Relaxed structures from a DFT study of N on O's site near the interface of amorphous Al2O3 on amorphous InGa3Zn2O8

They can include metastable forms and reference structures, such as a clean host or a free molecule. Learned potentials proposed many of the starting structures, and made any amorphous part.

A periodic cell (Al52Ga30In10NO157Zn20, charge +3, net moment 2 μB), relaxed in HSE06:
270
Lattice="11 0 0 0 11 0 0 0 25.3497" pbc="T T T"
Ga 8.305 3.907 0.217
O 7.782 9.372 0.226
O 0.253 9.902 0.268
In 2.511 3.893 0.379
Zn 7.234 0.27 0.601
O 5.559 7.165 0.629
Zn 3.56 0.707 0.705
Ga 9.532 9.128 0.896
Ga 5.511 5.232 0.994
Ga 3.444 7.319 0.98
O 3.654 5.45 1.112
O 8.889 5.489 1.082
O 5.769 3.21 1.204
In 10.933 6.203 1.2
O 1.504 7.715 1.165
O 9.029 2.862 1.552
Zn 10.973 2.907 1.623
O 0.349 1.018 1.702
O 2.95 2.329 1.706
O 3.279 10.168 1.824
Zn 1.452 9.662 1.851
O 8.966 10.515 2.171
O 6.255 0.42 2.3
O 9.84 7.808 2.276
O 0.675 4.53 2.369
Ga 6.037 2.187 2.67
Zn 8.243 6.462 2.677
O 5.952 5.552 2.832
O 3.926 7.786 2.774
Ga 10.284 0.418 3.068
O 7.21 8.021 3.121
Zn 8.75 3.756 3.178
Ga 5.588 7.324 3.442
Ga 2.82 2.08 3.494
Ga 3.878 9.957 3.517
In 7.308 10.026 3.489
O 0.382 9.877 3.551
O 7.313 2.626 3.916
O 4.634 2.67 3.916
O 0.892 6.775 3.941
Ga 10.66 8.135 3.897
Zn 4.761 4.716 4.056
Ga 1.184 4.869 4.102
O 8.728 5.314 4.218
O 2.959 0.452 4.271
O 10.022 1.837 4.259
Zn 2.749 7.166 4.293
O 5.441 9.676 4.444
O 1.712 2.994 4.612
O 3.035 5.25 4.778
O 2.973 8.939 4.999
Zn 1.566 10.318 5.031
O 8.563 10.748 5.024
Ga 8.29 1.602 5.121
O 5.135 7.12 5.286
Ga 5.376 2.546 5.632
O 10.038 8.206 5.586
Zn 10.848 2.837 5.81
O 5.862 4.324 5.809
O 0.462 4.757 5.858
O 6.569 1.228 5.986
Ga 4.579 8.794 5.981
In 7.893 4.982 6.078
O 8.776 2.893 6.456
Zn 10.814 6.556 6.501
In 2.385 4.076 6.569
Zn 4.844 5.903 6.802
In 9.156 9.669 6.758
O 1.083 10.602 6.819
O 3.967 2.427 6.878
O 4.471 10.453 6.994
Zn 2.441 0.925 7.208
Ga 6.253 10.91 7.215
O 9.214 5.872 7.324
O 1.414 7.379 7.278
O 7.142 9.324 7.271
O 1.189 2.495 7.45
O 4.387 8.027 7.817
Ga 1.033 9.063 7.818
O 6.487 5.956 7.859
O 3.366 5.239 8.016
O 9.284 0.324 8.162
In 8.321 2.178 8.403
O 10.277 8.852 8.386
O 6.312 1.209 8.614
Ga 4.641 2.031 8.617
Zn 2.704 7.059 8.684
Ga 4.011 9.807 8.735
In 6.372 7.933 8.768
O 3.384 0.777 9.024
Zn 9.306 5.13 9.033
Ga 0.699 2.672 9.226
O 2.267 9.391 9.169
O 9.989 3.246 9.328
Ga 6.163 4.896 9.331
O 7.669 3.935 9.527
O 4.882 3.521 9.579
O 5.577 9.69 9.698
Ga 9.838 0.085 9.948
Ga 9.688 8.003 9.9
O 1.752 4.021 9.955
Ga 3.502 4.682 10.028
O 7.942 7.47 9.977
O 4.984 6.115 10.133
O 0.475 1.057 10.241
O 10.229 6.286 10.328
Zn 2.229 0.052 10.49
Zn 6.488 0.242 10.519
O 8.365 1.151 10.508
O 2.163 6.931 10.644
O 9.985 9.533 10.953
In 8.831 3.022 11.333
In 0.814 5.379 11.267
Zn 8.073 6.578 11.777
O 2.982 9.93 11.815
N 2.505 1.755 11.853
O 3.62 4.839 11.935
Ga 4.664 6.397 11.993
Ga 2.274 8.273 11.988
O 5.601 0.747 12.098
O 10.757 3.423 12.061
O 8.203 4.715 12.251
Ga 0.559 1.727 12.388
O 6.276 7.037 12.451
O 3.347 1.921 12.709
O 10.352 0.46 12.908
Ga 10.033 9.435 12.913
O 3.634 7.517 13.012
O 8.63 8.105 12.984
O 0.674 8.344 13.032
Zn 4.476 10.255 13.031
O 0.598 5.584 13.291
Ga 6.287 1.782 13.402
O 8.143 2.131 13.553
O 6.015 3.596 13.599
Zn 4.084 3.942 13.568
Ga 6.91 8.226 13.714
Al 7.799 4.096 13.856
O 6.3 9.946 13.927
O 1.035 2.538 13.962
Al 0.071 4.034 13.965
Al 0.7 7.046 14.273
Ga 9.405 0.846 14.661
O 9.459 4.084 14.707
O 3.461 9.398 14.72
O 9.645 9.955 14.689
O 7.45 5.584 14.838
Al 3.794 7.577 14.908
O 4.203 5.684 14.961
O 5.461 1.33 15.081
O 2.122 6.825 15.23
O 5.798 7.572 15.172
O 3.266 3.368 15.355
O 10.356 7.161 15.374
Al 6.307 10.808 15.469
Al 5.832 5.738 15.645
Al 1.43 2.457 15.701
O 0.889 4.264 15.686
Al 2.574 5.098 15.733
Al 8.812 6.35 15.744
Al 2.292 10.233 15.652
O 7.917 0.377 15.923
O 2.275 0.93 15.925
O 10.443 1.874 15.943
Al 9.986 8.852 16.033
Al 4.744 2.663 16.102
O 0.757 9.472 16.104
O 8.295 8.063 16.151
Al 9.665 3.462 16.446
O 5.78 4.068 16.462
O 5.696 9.694 16.66
Al 6.641 8.119 16.775
O 8.943 5.11 17.019
O 3.955 7.658 17.023
O 8.035 2.818 17.052
O 6.616 6.285 17.262
Al 7.247 4.381 17.424
O 2.884 10.149 17.418
Al 7.952 1.139 17.521
O 2.581 5.213 17.508
O 4.349 1.893 17.616
Al 4.33 9.237 17.647
O 1.575 2.533 17.678
Al 2.707 1.048 17.858
Al 1.095 9.528 17.855
Al 2.816 6.846 18.103
O 10.228 9.059 18.132
O 10.382 3.44 18.176
Al 1.222 4.285 18.301
O 6.56 0.513 18.397
O 9.424 0.771 18.439
O 1.441 7.907 18.356
O 0.974 0.173 18.532
Al 10.973 1.758 18.46
O 6.851 8.444 18.532
O 0.166 5.696 18.57
Al 9.506 5.013 18.945
Al 7.274 6.733 18.991
Al 10.763 7.37 19.017
O 7.517 4.714 19.145
O 9.021 6.806 19.118
Al 5.18 1.478 19.194
Al 9.531 10.249 19.347
O 4.628 9.299 19.412
O 3.411 0.86 19.587
Al 6.451 9.927 19.574
O 3.533 6.706 19.706
O 1.944 4.208 20.017
O 0.544 1.874 20.18
O 6.017 2.771 20.182
O 6.007 6.363 20.175
O 8.073 10.175 20.258
Al 1.063 0.146 20.451
O 5.619 0.324 20.617
Al 6.179 4.585 20.556
Al 4.911 7.732 20.561
O 2.159 9.724 20.56
O 9.849 4.671 20.671
O 0.184 7.449 20.731
O 10.542 10.283 20.747
Al 3.839 10.46 20.696
Al 3.003 5.434 20.794
Al 1.367 2.999 21.197
O 6.274 8.779 21.219
O 4.412 4.515 21.368
Al 6.635 1.637 21.547
Al 1.752 8.137 21.513
Al 0.112 5.77 21.561
O 3.667 8.231 21.8
O 8.308 2.325 21.942
O 1.886 6.246 21.885
Al 7.658 9.616 21.895
O 7.228 4.822 22.046
Al 8.893 4.164 22.081
O 1.046 0.408 22.249
O 2.73 2.405 22.213
O 0.525 3.983 22.363
O 3.92 10.911 22.508
Al 4.183 3.309 22.638
Al 10.672 10.188 22.575
O 9.134 9.053 22.709
O 7.051 0.103 22.755
O 9.85 5.935 22.834
O 5.65 2.359 22.86
Al 2.502 0.813 23.042
O 0.87 8.832 23.019
O 5.058 6.423 23.275
Al 6.602 5.754 23.419
Al 4.234 7.913 23.431
Al 9.309 7.447 23.521
Al 5.403 10.825 23.503
Al 8.723 1.703 23.562
O 10.036 0.533 23.884
O 9.317 3.566 23.89
Al 0.084 3.979 24.03
O 7.613 7.124 23.954
O 5.467 9.12 24.01
O 4.073 3.426 24.401
O 2.943 8.032 24.618
O 2.149 0.54 24.706
Al 5.738 2.589 24.764
O 6.655 4.591 24.811
Al 1.101 8.398 24.764
O 7.541 1.951 24.87
O 5.22 0.801 24.98
O 0.607 2.615 25.033
O 0.93 5.16 25.001
O 10.306 7.721 24.963
Al 6.613 8.182 25.005
Al 0.437 0.758 25.213

A periodic cell (Al52Ga30In10NO157Zn20, charge +2, net moment 1 μB), relaxed in HSE06:
270
Lattice="11 0 0 0 11 0 0 0 25.3497" pbc="T T T"
Ga 8.316 3.951 0.218
O 7.822 9.37 0.198
O 0.258 9.911 0.269
In 2.508 3.903 0.388
Zn 7.385 0.284 0.639
O 5.562 7.178 0.586
Zn 3.556 0.7 0.695
Ga 9.551 9.12 0.899
Ga 5.516 5.242 0.952
Ga 3.461 7.345 0.952
O 3.663 5.471 1.086
O 8.92 5.525 1.053
O 1.522 7.732 1.144
O 5.774 3.205 1.184
In 10.964 6.22 1.206
O 9 2.885 1.549
Zn 10.942 2.904 1.625
O 0.331 1.02 1.712
O 2.943 2.323 1.686
O 3.274 10.147 1.783
Zn 1.44 9.674 1.87
O 8.957 10.546 2.141
O 6.256 0.377 2.24
O 0.705 4.515 2.319
O 9.853 7.821 2.284
Ga 6.028 2.137 2.623
Zn 8.266 6.447 2.68
O 3.959 7.814 2.735
O 5.976 5.552 2.775
Ga 10.274 0.414 3.094
O 7.225 8.028 3.069
Zn 8.718 3.702 3.223
Ga 5.611 7.314 3.399
Ga 2.803 2.047 3.473
Ga 3.875 9.922 3.482
In 7.299 10.026 3.491
O 0.368 9.876 3.566
O 7.295 2.527 3.892
O 4.629 2.604 3.864
Zn 4.771 4.648 3.944
O 0.906 6.777 3.853
Ga 10.665 8.123 3.925
Ga 1.202 4.87 4.051
O 2.913 0.402 4.203
O 9.998 1.864 4.248
O 8.699 5.289 4.216
Zn 2.771 7.147 4.227
O 5.434 9.71 4.433
O 1.711 2.978 4.59
O 3.05 5.234 4.601
O 2.976 8.902 4.979
O 8.61 10.719 4.995
Ga 8.286 1.568 5.148
Zn 1.581 10.286 5.066
O 5.18 7.159 5.225
Ga 5.397 2.493 5.575
O 10.069 8.165 5.622
O 5.891 4.274 5.673
Zn 10.774 2.901 5.82
O 0.472 4.774 5.798
O 6.585 1.182 6.006
Ga 4.58 8.798 5.979
In 7.866 4.999 6.103
O 8.749 2.895 6.45
In 2.401 4.014 6.476
Zn 4.871 5.854 6.602
Zn 10.831 6.512 6.593
O 3.968 2.391 6.791
In 9.166 9.654 6.773
O 1.042 10.486 6.845
O 4.47 10.45 7.003
O 7.151 9.291 7.296
Ga 6.254 10.871 7.26
Zn 2.236 0.892 7.355
O 1.087 2.513 7.431
O 9.211 5.832 7.353
O 1.403 7.269 7.465
O 3.483 5.182 7.715
O 6.436 5.899 7.784
O 4.341 8.04 7.796
Ga 1.06 8.971 7.929
O 9.219 0.365 8.134
In 8.222 2.231 8.42
O 10.266 8.887 8.427
Ga 4.599 2.035 8.512
O 6.264 1.219 8.614
Zn 2.843 6.738 8.723
Ga 3.976 9.758 8.718
In 6.285 7.857 8.806
O 3.317 0.849 9.015
Zn 9.009 5.235 9.125
Ga 0.544 2.728 9.195
O 2.242 9.49 9.242
Ga 5.853 4.886 9.258
O 9.844 3.312 9.367
O 7.438 3.963 9.479
O 4.682 3.444 9.649
O 5.547 9.704 9.684
Ga 9.811 0.101 9.904
O 1.674 4.005 9.935
O 7.93 7.421 9.942
Ga 9.651 8.025 9.92
O 5.072 6.352 10.059
O 0.437 1.089 10.17
O 10.178 6.307 10.34
Zn 2.228 0.139 10.522
Zn 6.451 0.253 10.507
O 8.335 1.151 10.508
O 2.168 6.996 10.663
Ga 3.247 3.529 10.808
O 9.932 9.568 10.953
In 0.815 5.474 11.205
In 8.868 2.979 11.374
N 2.645 2.005 11.839
Zn 8.012 6.564 11.767
Ga 4.608 6.425 11.856
O 2.914 10.027 11.892
Ga 2.27 8.337 11.979
O 5.608 0.795 12.1
O 10.797 3.403 12.075
O 3.701 4.783 12.053
O 8.239 4.701 12.244
Ga 0.702 1.736 12.382
O 6.23 6.987 12.479
O 10.461 0.479 12.912
O 3.389 1.893 12.901
Ga 10.03 9.456 12.889
O 3.62 7.511 12.977
O 8.593 8.129 12.957
O 0.659 8.356 13.02
Zn 4.426 10.387 13.06
O 0.625 5.586 13.258
Ga 6.32 1.787 13.42
O 8.188 2.101 13.549
O 6.086 3.598 13.651
Zn 4.167 3.932 13.702
Ga 6.864 8.245 13.663
Al 0.096 4.029 13.924
Al 7.84 4.118 13.861
O 6.276 9.972 13.922
O 1.069 2.547 13.988
Al 0.71 7.044 14.242
Ga 9.458 0.871 14.635
O 9.489 4.08 14.696
O 3.458 9.399 14.726
O 9.641 9.974 14.659
O 7.477 5.597 14.85
Al 3.801 7.579 14.864
O 4.212 5.695 14.995
O 5.488 1.346 15.107
O 2.127 6.839 15.218
O 5.81 7.589 15.171
O 10.365 7.18 15.345
O 3.28 3.381 15.433
Al 6.332 10.817 15.47
Al 5.851 5.76 15.648
Al 1.467 2.479 15.713
O 0.896 4.283 15.692
Al 8.826 6.378 15.749
Al 2.296 10.245 15.656
Al 2.574 5.121 15.753
O 7.942 0.379 15.925
O 2.291 0.939 15.954
O 10.469 1.879 15.963
Al 9.996 8.872 15.996
Al 4.769 2.667 16.142
O 0.75 9.499 16.11
O 8.322 8.086 16.173
Al 9.704 3.481 16.434
O 5.796 4.085 16.48
O 5.709 9.71 16.664
Al 6.657 8.139 16.769
O 8.064 2.833 17.04
O 8.972 5.128 17.015
O 3.976 7.66 17.041
O 6.644 6.304 17.257
Al 7.278 4.393 17.413
O 2.888 10.147 17.425
Al 7.972 1.153 17.512
O 2.583 5.234 17.525
O 4.362 1.893 17.643
Al 4.34 9.244 17.643
O 1.593 2.551 17.694
Al 2.713 1.052 17.868
Al 1.097 9.539 17.86
Al 2.83 6.864 18.115
O 10.398 3.458 18.178
O 10.246 9.072 18.161
Al 1.229 4.3 18.31
O 6.582 0.53 18.401
O 9.436 0.788 18.445
Al 10.985 1.773 18.449
O 1.451 7.918 18.358
O 0.985 0.189 18.532
O 6.863 8.458 18.531
O 0.175 5.713 18.582
Al 9.518 5.027 18.944
Al 7.286 6.748 18.984
Al 10.771 7.389 19.023
O 7.534 4.721 19.137
O 9.03 6.817 19.125
Al 5.193 1.48 19.207
O 4.64 9.309 19.411
Al 9.541 10.267 19.352
O 3.413 0.861 19.603
Al 6.464 9.939 19.57
O 3.543 6.719 19.719
O 1.948 4.224 20.029
O 0.551 1.89 20.176
O 6.032 2.777 20.184
O 6.018 6.368 20.163
O 8.082 10.187 20.261
Al 1.075 0.164 20.447
Al 6.194 4.591 20.547
O 5.63 0.329 20.618
Al 4.926 7.74 20.558
O 2.157 9.73 20.555
O 9.861 4.681 20.67
O 0.194 7.46 20.737
Al 3.841 10.454 20.701
Al 3.014 5.444 20.801
O 10.55 10.308 20.752
Al 1.374 3.007 21.201
O 6.29 8.781 21.216
O 4.424 4.521 21.361
Al 6.648 1.644 21.549
Al 1.759 8.152 21.513
Al 0.124 5.779 21.561
O 3.68 8.263 21.79
O 8.321 2.336 21.941
O 1.898 6.26 21.892
Al 7.667 9.625 21.896
O 7.241 4.833 22.036
Al 8.905 4.176 22.079
O 1.058 0.43 22.243
O 2.741 2.422 22.217
O 0.527 3.989 22.366
O 3.926 10.92 22.505
Al 4.195 3.325 22.639
Al 10.683 10.208 22.574
O 7.058 0.114 22.748
O 9.148 9.065 22.705
O 9.858 5.946 22.83
O 5.664 2.376 22.855
Al 2.513 0.827 23.042
O 0.881 8.854 23.015
O 5.071 6.44 23.23
Al 6.614 5.772 23.402
Al 4.254 7.932 23.416
Al 9.323 7.46 23.518
Al 5.411 10.84 23.505
Al 8.732 1.718 23.562
O 10.042 0.544 23.882
O 9.318 3.58 23.891
O 7.624 7.138 23.935
Al 0.088 3.989 24.034
O 5.487 9.134 23.997
O 4.082 3.452 24.398
O 2.956 8.049 24.592
O 2.139 0.55 24.698
Al 5.735 2.572 24.762
O 6.671 4.617 24.801
Al 1.116 8.417 24.759
O 7.545 1.935 24.864
O 5.184 0.821 24.955
O 0.591 2.621 25.038
O 0.944 5.173 24.986
O 10.326 7.729 24.955
Al 6.634 8.2 24.992
Al 0.437 0.767 25.222

A periodic cell (Al52Ga30In10NO157Zn20, charge +1), relaxed in HSE06:
270
Lattice="11 0 0 0 11 0 0 0 25.3497" pbc="T T T"
O 7.867 9.375 0.199
Ga 8.342 3.995 0.257
O 0.287 9.925 0.278
In 2.527 3.915 0.415
O 5.575 7.206 0.581
Zn 7.52 0.305 0.652
Zn 3.582 0.708 0.702
Ga 5.539 5.263 0.933
Ga 3.475 7.367 0.945
Ga 9.589 9.106 0.92
O 3.688 5.491 1.089
O 8.972 5.552 1.088
O 1.547 7.75 1.149
O 5.817 3.221 1.176
In 0.018 6.225 1.253
O 9.001 2.912 1.587
O 0.352 1.016 1.75
O 2.987 2.33 1.686
Zn 10.948 2.899 1.689
O 3.298 10.125 1.737
Zn 1.451 9.707 1.898
O 9.005 10.559 2.123
O 6.316 0.383 2.191
O 0.774 4.502 2.337
O 9.911 7.827 2.321
Ga 6.088 2.132 2.598
O 6.021 5.567 2.744
Zn 8.329 6.446 2.748
O 3.979 7.828 2.719
O 7.271 8.043 3.02
Ga 10.305 0.386 3.154
Zn 8.737 3.7 3.293
Ga 5.652 7.337 3.335
Ga 3.886 9.899 3.445
Ga 2.874 2.045 3.474
In 7.332 10.039 3.47
O 0.418 9.87 3.617
O 4.698 2.587 3.839
O 0.972 6.75 3.841
O 7.325 2.486 3.916
Zn 4.831 4.628 3.901
Ga 10.745 8.108 3.966
O 2.92 0.376 4.141
Ga 1.297 4.845 4.079
Zn 2.829 7.146 4.231
O 10.047 1.891 4.253
O 8.729 5.288 4.284
O 5.462 9.723 4.364
O 1.797 2.979 4.585
O 3.141 5.238 4.632
O 8.718 10.702 4.923
O 2.995 8.914 4.976
O 5.204 7.206 5.149
Ga 8.361 1.548 5.181
Zn 1.666 10.356 5.16
Ga 5.541 2.495 5.535
O 5.969 4.298 5.604
O 10.089 8.053 5.642
O 0.573 4.741 5.824
Zn 10.759 2.938 5.866
Ga 4.622 8.819 5.945
O 6.681 1.146 6.016
In 7.872 5.018 6.203
Zn 4.849 5.866 6.439
O 8.795 2.882 6.475
In 2.494 3.874 6.511
Zn 10.837 6.398 6.63
O 4.123 2.455 6.723
In 9.252 9.628 6.729
O 0.771 10.285 6.811
O 4.579 10.423 6.949
O 7.225 9.231 7.262
Ga 6.349 10.821 7.268
O 1.023 2.495 7.447
O 9.254 5.756 7.466
O 1.405 7.096 7.559
O 3.655 5.092 7.728
O 6.366 6.018 7.669
O 4.282 8.037 7.749
Zn 1.563 0.629 7.922
Ga 1.008 8.785 7.957
O 9.134 0.335 8.056
Ga 4.556 1.928 8.423
In 8.153 2.217 8.467
O 10.221 8.864 8.509
O 6.239 1.144 8.616
Ga 3.944 9.777 8.638
Zn 2.961 6.674 8.763
In 6.241 7.837 8.767
O 3.282 0.736 8.908
Ga 5.555 4.846 8.982
O 7.216 3.989 9.071
O 2.185 9.508 9.148
Ga 0.427 2.787 9.195
Zn 8.852 5.156 9.233
O 9.723 3.267 9.536
O 4.59 3.309 9.618
O 5.52 9.66 9.631
O 0.456 0.948 9.788
Ga 9.791 10.996 9.794
O 1.648 3.961 9.908
Ga 9.554 7.928 9.925
O 4.886 6.271 10
O 7.837 7.322 9.962
O 10.096 6.254 10.431
Zn 6.464 0.183 10.459
O 8.352 1.043 10.477
Zn 2.336 0.189 10.607
O 2.129 6.959 10.663
Ga 3.191 3.373 10.798
O 9.825 9.506 10.976
In 0.796 5.44 11.226
In 9.071 2.643 11.659
Zn 7.88 6.346 11.739
N 2.625 1.819 11.758
Ga 4.483 6.278 11.845
O 2.991 9.903 11.816
O 5.693 0.799 12.039
Ga 2.273 8.277 11.975
O 10.916 3.596 12.102
O 3.585 4.641 12.068
O 8.145 4.467 12.158
O 6.117 6.884 12.424
Ga 0.884 1.965 12.489
O 10.322 1.054 12.77
Ga 9.879 9.127 12.802
O 3.426 1.665 12.964
O 3.528 7.381 13.017
O 8.469 7.923 12.973
O 0.633 8.354 13.006
Zn 4.313 10.628 13.027
O 0.71 5.662 13.317
Ga 6.208 1.837 13.39
O 8.069 2.126 13.642
Zn 3.894 3.558 13.64
Ga 6.702 8.196 13.576
O 5.943 3.622 13.717
Al 7.76 4.09 13.842
O 6.241 9.952 13.882
O 1.238 2.781 14.049
Al 0.121 4.153 13.973
Al 0.75 7.098 14.28
O 9.692 10.056 14.389
Ga 9.443 0.973 14.549
O 9.479 4.107 14.642
O 3.37 9.387 14.725
O 7.448 5.595 14.815
Al 3.762 7.575 14.884
O 5.489 1.342 15.121
O 4.157 5.733 15.081
O 5.777 7.589 15.148
O 2.086 6.898 15.35
O 10.309 7.257 15.254
Al 6.358 10.809 15.418
O 3.259 3.403 15.538
Al 5.816 5.744 15.623
Al 8.779 6.434 15.709
Al 2.245 10.262 15.671
Al 1.462 2.526 15.784
O 0.829 4.337 15.832
Al 2.58 5.156 15.813
Al 9.933 8.964 15.791
O 8.002 0.327 15.902
O 10.492 1.927 15.884
O 2.248 0.958 15.97
O 8.303 8.184 16.113
O 0.633 9.587 16.124
Al 4.788 2.688 16.158
Al 9.761 3.545 16.4
O 5.808 4.1 16.514
O 5.694 9.745 16.636
Al 6.628 8.17 16.737
O 8.104 2.85 16.983
O 8.994 5.175 16.971
O 4.012 7.691 17.084
O 6.689 6.342 17.209
Al 7.32 4.409 17.38
O 2.846 10.156 17.425
Al 8.003 1.168 17.473
O 4.362 1.891 17.647
O 2.598 5.263 17.583
Al 4.329 9.293 17.636
O 1.585 2.572 17.735
Al 2.702 1.063 17.887
Al 1.025 9.567 17.885
Al 2.833 6.91 18.126
O 10.388 3.488 18.189
Al 1.217 4.345 18.316
O 1.444 7.948 18.346
O 10.261 9.11 18.316
O 6.609 0.562 18.382
O 9.447 0.83 18.453
Al 10.987 1.817 18.51
O 6.863 8.491 18.504
O 0.984 0.225 18.569
O 0.168 5.752 18.603
Al 9.519 5.057 18.956
Al 7.288 6.782 18.951
Al 10.762 7.433 19.048
O 7.555 4.735 19.109
O 9.023 6.838 19.137
Al 5.212 1.5 19.202
O 4.646 9.348 19.405
Al 9.549 10.328 19.405
O 3.414 0.884 19.616
Al 6.476 9.966 19.556
O 3.534 6.765 19.739
O 1.938 4.261 20.052
O 6.019 6.386 20.125
O 0.555 1.926 20.222
O 6.052 2.799 20.183
O 8.077 10.228 20.275
Al 1.086 0.196 20.483
Al 6.211 4.615 20.53
Al 4.934 7.764 20.546
O 5.643 0.355 20.607
O 2.158 9.754 20.576
O 9.876 4.705 20.681
Al 3.849 10.477 20.706
Al 3.02 5.474 20.807
O 0.207 7.482 20.761
O 10.539 10.39 20.814
Al 1.389 3.044 21.231
O 6.306 8.79 21.204
O 4.437 4.549 21.352
Al 1.771 8.177 21.531
Al 6.666 1.666 21.555
Al 0.139 5.803 21.574
O 3.701 8.295 21.796
O 1.914 6.284 21.915
Al 7.672 9.644 21.901
O 8.342 2.366 21.958
O 7.258 4.866 22.024
Al 8.925 4.214 22.095
O 2.763 2.462 22.239
O 1.088 0.461 22.275
O 0.532 4.013 22.396
O 3.945 10.948 22.507
Al 10.697 10.248 22.614
O 7.054 0.132 22.742
Al 4.221 3.37 22.651
O 9.154 9.094 22.721
O 9.862 5.972 22.835
O 5.691 2.421 22.856
O 0.89 8.881 23.032
Al 2.544 0.864 23.064
O 5.089 6.453 23.228
Al 6.638 5.797 23.399
Al 4.277 7.947 23.417
Al 9.341 7.489 23.531
Al 5.424 10.856 23.512
Al 8.768 1.766 23.579
O 10.06 0.575 23.909
O 9.333 3.612 23.917
O 7.64 7.163 23.938
O 5.511 9.15 23.998
Al 0.106 4.007 24.069
O 4.111 3.494 24.41
O 2.972 8.061 24.584
O 2.155 0.587 24.715
Al 5.757 2.581 24.764
O 6.712 4.654 24.806
Al 1.134 8.434 24.772
O 5.173 0.855 24.934
O 7.569 1.941 24.868
O 0.971 5.193 25.006
O 10.349 7.74 24.97
Al 6.66 8.226 25.002
O 0.593 2.641 25.081
Al 0.459 0.786 25.257
